Task: estimate the r²SCAN result for BaRhSi₂ (R-3m, rhombohedral).
Answer: resistivity–mean free path product in the basal plane 11.22 10⁻¹⁶ Ω m² and bulk resistivity × MFP, c direction 23.14 10⁻¹⁶ Ω m²

Task: estimate the GGA-PBEsol result for NbNi₂Al (P4/mmm, tetragonal).
Answer: resistivity–mean free path product in the basal plane 6.152 10⁻¹⁶ Ω m², bulk resistivity × MFP, c direction 12.13 10⁻¹⁶ Ω m², polycrystalline Poisson's ratio ν (Hill average) 0.307, longitudinal sound velocity vl (polycrystalline) 6.319 km s⁻¹, polycrystalline shear wave velocity 3.336 km s⁻¹ and θD from elastic constants 475.7 K
When NbNi2Al (Heusler, Fm-3m) is measured, the Debye temperature is 300 K.

Q: What does GGA-PBEsol give for TaSi (P-6m2, hexagonal)?
A: The resistivity–mean free path product in the basal plane is 10.05 10⁻¹⁶ Ω m² and the bulk resistivity × MFP, c direction is 14.95 10⁻¹⁶ Ω m².

Q: What does r²SCAN give for SrPdMg (P-6m2) (on the lattice of SrPdIn)?
A: The resistivity–mean free path product in the basal plane is 14.76 10⁻¹⁶ Ω m² and the bulk resistivity × MFP, c direction is 23.29 10⁻¹⁶ Ω m².

Task: estimate the r²SCAN result for AuCuCoSn (P3m1, trigonal).
Answer: resistivity–mean free path product in the basal plane 13.22 10⁻¹⁶ Ω m² and bulk resistivity × MFP, c direction 18.99 10⁻¹⁶ Ω m²

Q: What does GGA-PBEsol give for Mo₃Sn (P4/mmm, tetragonal) (using the Ta₃Sn cell parameters)?
A: The resistivity–mean free path product in the basal plane is 7.388 10⁻¹⁶ Ω m² and the bulk resistivity × MFP, c direction is 9.009 10⁻¹⁶ Ω m².

Task: estimate the r2SCAN+rVV10 result for ZrAuCu (P-6m2, hexagonal).
Answer: resistivity–mean free path product in the basal plane 13.85 10⁻¹⁶ Ω m² and bulk resistivity × MFP, c direction 8.383 10⁻¹⁶ Ω m²

Task: estimate the GGA-PBEsol result for Ca2RhN2 (I4/mmm).
Answer: resistivity–mean free path product in the basal plane 17.75 10⁻¹⁶ Ω m², bulk resistivity × MFP, c direction 11.74 10⁻¹⁶ Ω m², polycrystalline Poisson's ratio ν (Hill average) 0.273, longitudinal sound velocity vl (polycrystalline) 5.916 km s⁻¹, polycrystalline shear wave velocity 3.308 km s⁻¹ and θD from elastic constants 440.8 K

Q: What does optPBE-vdW give for HfNiGa (I4mm, tetragonal)?
A: The resistivity–mean free path product in the basal plane is 8.485 10⁻¹⁶ Ω m² and the bulk resistivity × MFP, c direction is 11.90 10⁻¹⁶ Ω m².

Q: What does GGA-PBEsol give for SrRuNiSi2 (I-4m2)?
A: The resistivity–mean free path product in the basal plane is 18.63 10⁻¹⁶ Ω m², the bulk resistivity × MFP, c direction is 15.18 10⁻¹⁶ Ω m², the polycrystalline Poisson's ratio ν (Hill average) is 0.208, the longitudinal sound velocity vl (polycrystalline) is 5.665 km s⁻¹, the polycrystalline shear wave velocity is 3.441 km s⁻¹ and the θD from elastic constants is 441.6 K.

Task: estimate the GGA-PBEsol result for InSnO₂ (R-3m, rhombohedral).
Answer: resistivity–mean free path product in the basal plane 13.46 10⁻¹⁶ Ω m², bulk resistivity × MFP, c direction 103.6 10⁻¹⁶ Ω m², polycrystalline Poisson's ratio ν (Hill average) 0.338, longitudinal sound velocity vl (polycrystalline) 4.979 km s⁻¹, polycrystalline shear wave velocity 2.462 km s⁻¹ and θD from elastic constants 328.3 K

Q: What does r2SCAN+SOC give for TiIn (P4/mmm, tetragonal) (using the TiAl cell parameters)?
A: The resistivity–mean free path product in the basal plane is 9.631 10⁻¹⁶ Ω m² and the bulk resistivity × MFP, c direction is 14.74 10⁻¹⁶ Ω m².

Q: What does r²SCAN give for Ti₂MoCu (P4/mmm, tetragonal) (using the Ti₂MoAl cell parameters)?
A: The resistivity–mean free path product in the basal plane is 8.972 10⁻¹⁶ Ω m² and the bulk resistivity × MFP, c direction is 9.989 10⁻¹⁶ Ω m².

Q: What does GGA-PBEsol give for AlNiP (P4/nmm, tetragonal)?
A: The resistivity–mean free path product in the basal plane is 49.01 10⁻¹⁶ Ω m², the bulk resistivity × MFP, c direction is 47.75 10⁻¹⁶ Ω m², the polycrystalline Poisson's ratio ν (Hill average) is 0.370, the longitudinal sound velocity vl (polycrystalline) is 6.269 km s⁻¹, the polycrystalline shear wave velocity is 2.851 km s⁻¹ and the θD from elastic constants is 407.2 K.

Q: What does GGA-PBEsol give for La₂ZrN₃ (P-3m1, trigonal)?
A: The resistivity–mean free path product in the basal plane is 16.22 10⁻¹⁶ Ω m², the bulk resistivity × MFP, c direction is 17.44 10⁻¹⁶ Ω m², the polycrystalline Poisson's ratio ν (Hill average) is 0.263, the longitudinal sound velocity vl (polycrystalline) is 6.346 km s⁻¹, the polycrystalline shear wave velocity is 3.600 km s⁻¹ and the θD from elastic constants is 478.8 K.

Q: What does GGA-PBEsol give for W₂RuPt (P4/mmm, tetragonal)?
A: The resistivity–mean free path product in the basal plane is 8.403 10⁻¹⁶ Ω m², the bulk resistivity × MFP, c direction is 9.198 10⁻¹⁶ Ω m², the polycrystalline Poisson's ratio ν (Hill average) is 0.268, the longitudinal sound velocity vl (polycrystalline) is 5.561 km s⁻¹, the polycrystalline shear wave velocity is 3.132 km s⁻¹ and the θD from elastic constants is 423.0 K.

Task: estimate the GGA-PBEsol result for RuIrGe₂ (P4/mmm, tetragonal) (using the RuNiGe₂ cell parameters).
Answer: resistivity–mean free path product in the basal plane 7.893 10⁻¹⁶ Ω m² and bulk resistivity × MFP, c direction 9.441 10⁻¹⁶ Ω m²

Task: estimate the BEEF-vdW result for YHfZr (P3m1, trigonal).
Answer: resistivity–mean free path product in the basal plane 10.12 10⁻¹⁶ Ω m² and bulk resistivity × MFP, c direction 9.939 10⁻¹⁶ Ω m²

Q: What does GGA-PBEsol give for Ti₂Ni (I4/mmm, tetragonal)?
A: The resistivity–mean free path product in the basal plane is 9.394 10⁻¹⁶ Ω m² and the bulk resistivity × MFP, c direction is 11.95 10⁻¹⁶ Ω m².

Q: What does r²SCAN give for Ti₂HfZn (I4/mmm, tetragonal) (using the Ti₂NbZn cell parameters)?
A: The resistivity–mean free path product in the basal plane is 21.63 10⁻¹⁶ Ω m² and the bulk resistivity × MFP, c direction is 25.85 10⁻¹⁶ Ω m².

Task: estimate the r²SCAN result for V₂RhC (R-3m, rhombohedral).
Answer: resistivity–mean free path product in the basal plane 5.737 10⁻¹⁶ Ω m² and bulk resistivity × MFP, c direction 21.18 10⁻¹⁶ Ω m²

Q: What does GGA-PBEsol give for SrPtCu₄ (P-6m2, hexagonal)?
A: The resistivity–mean free path product in the basal plane is 20.02 10⁻¹⁶ Ω m², the bulk resistivity × MFP, c direction is 17.57 10⁻¹⁶ Ω m², the polycrystalline Poisson's ratio ν (Hill average) is 0.318, the longitudinal sound velocity vl (polycrystalline) is 4.346 km s⁻¹, the polycrystalline shear wave velocity is 2.247 km s⁻¹ and the θD from elastic constants is 298.0 K.

Q: What does r²SCAN give for TiPt3 (I4/mmm)?
A: The resistivity–mean free path product in the basal plane is 16.73 10⁻¹⁶ Ω m² and the bulk resistivity × MFP, c direction is 11.83 10⁻¹⁶ Ω m².

Q: What does r²SCAN give for Ni2SnSb (P-6m2) (+2.4% biaxial strain in the (0001) plane)?
A: The resistivity–mean free path product in the basal plane is 8.103 10⁻¹⁶ Ω m², the bulk resistivity × MFP, c direction is 18.50 10⁻¹⁶ Ω m², the strain-induced change in total energy is 12.34 meV/atom and the average of the two in-plane principal stresses (tension taken as positive) is 4.976 GPa.